isolated slab with 6 metal-atom layers built from bulk ferroelectric Pca21 Hf₀.₅Zr₀.₅O₂ in the (111) orientation, polarization along c, alternating Hf and Zr planes, 1×2 surface cell, 2 × (OH⁻ on +P, H⁺ on −P), 2 Y on Hf sites and 1 O vacancy per 91 Å² cell, dopants in the surface cation layer on the +P side; LDA on r2SCAN+rVV10 geometries (remark: not checked against measurements; includes a lasting rearrangement of the host); ΔE_sol (host + bixbyite Y₂O₃ → doped host + monoclinic HfO₂): -1.158 eV per Y